Computed values

harmonic transition-state theory on RPBE//rev-vdW-DF2 run on reaction HCOOH* + O* → HCOO* + OH* on Mo(110) precovered with 6.2 O per nm², surface cell area 1.12 nm² (remark: the layer rearranges into a higher form than its reference, and a lower one may exist) finished: log10 k_fwd (s⁻¹ per site, unit coverages) at 200 °C = 11.6, log10 k_fwd (s⁻¹ per site, unit coverages) at 300 °C = 11.8, log10 k_fwd (s⁻¹ per site, unit coverages) at 400 °C = 12.0
HSE06 hybrid DFT run on m-ZrO2, cobalt incorporated on the zirconium sublattice, charge -2, spin 3/2, about C1 symmetry, nucleus: O with 2 Zr at 1.97 to 2.09 Å and 1 Co at 2.06 Å, 2.06 Å from the atom with the most spin finished: PAW-sphere p spin population of the atom = 0.029 electrons
r2SCAN meta-GGA run on an N vacancy near the interface of SiO2 on GaN(1-100), 1.8 Å into the GaN from interface 2, at a site bonded to 4 Ga (remark: one site in one model; shallow levels aren't counted; the defect moves or rebonds away from this site; a charge may be bound only by the small cell) finished: most stable defect charge state with the Fermi energy at the valence-band maximum of GaN = 3 e, charge state with the lowest formation energy for E_F at the CBM of GaN = 1 e
r²SCAN on r²SCAN+rVV10 geometries run on InGaZnO4 (amorphous), reaction Zn-O + H2S → Zn-SH + H-O of one molecule with one Zn-O bond, at one 2 Å bond picked for a low transition state, with the attacked Zn bonded to 4 O, and the leaving O to 1 Ga, 2 Zn and 1 In at angles of 111°, 120° and 122° to the bond (remark: the same calculation in r2SCAN+rVV10 missed its lab check on reaction energies; a learned potential made the glass; other bonds change too; the search is unsure in glasses with a metal; the molecule falls apart with next to no barrier) finished: overall reaction energy from the free gas molecule and guest-free glass to the product (negative if downhill) = 0.74 eV
LC-ωPBE-D3(BJ)/SMD//B3LYP-D4 with no outer waters run on equilibrium [TaO(C6H4O2)(OH)2(H2O)]⁻ + C6H6O2 ⇌ [Ta(C6H4O2)2(OH)2]⁻ + 2 H2O in aqueous solution, ligand, in any protonation state: catecholate (remark: not checked against measurements, and ωB97M-V/SMD's mean absolute error on binding constants is 9.3 log units) finished: log K at 25 °C = 8.1
TASK on r²SCAN geometries run on 4H-SiC (P63mc) with Mg on 1.56% of the C sites (7.6×10²⁰ cm⁻³), periodic array of neutral dopants, site beside 4 Si (hexagonal), at the undoped r2SCAN lattice, site symmetry m, no spin-orbit coupling (remark: not checked against measurements; another form is close in energy, and other methods may prefer it) finished: doping-induced valence band edge shift (aligned at the host cores) = -0.086 eV, retained spectral weight at the valence band maximum (VBM) = 89 %, Mg character of the VBM = 0.3 %, VB edge exchange splitting (minority spin minus majority spin) = 0.023 eV, conduction-band shift ΔE_c relative to the undoped crystal, aligned at the host cores = 0.100 eV, CBM spectral weight = 79 %
r²SCAN on HSE06 geometries run on cubic Y2O3 [Ia-3, no. 206], germanium incorporated on the yttrium sublattice, charge 0, spin 1/2, on the Y site with 6 O at a mean 2.28 Å, about C3 symmetry, nucleus: Y with 6 O at 2.27 to 2.32 Å, 5.45 Å from the atom with the most spin, mean of 3 alike (remark: this charge is never the stable one; the isotropic part lacks core polarization) finished: A_iso(⁸⁹Y) = -1.06 MHz, A_dip(⁸⁹Y) (A∥ = A_iso + 2A_dip) = -0.04 MHz
LDA on r²SCAN+rVV10 geometries run on short-circuited metal-insulator-metal stack (metal: Ir(111), insulator: wurtzite Ga0.67Sc0.33N(0001)), MFM stack with abrupt interfaces, single-domain FE of 8 cation layers, lower-fraction cation in ordered zigzag chains, FCC iridium strained to the FE lattice (remark: the same calculation in HSE06 missed its lab check) finished: electron barrier Φ_e at the interface with negative bound polarization charge = 1.54 eV, electron Schottky barrier height with polarization pointing toward the interface = 2.00 eV, φ_Bp at the interface where P points from the electrode into the film = 1.56 eV, hole barrier height for polarization directed toward the interface = 1.11 eV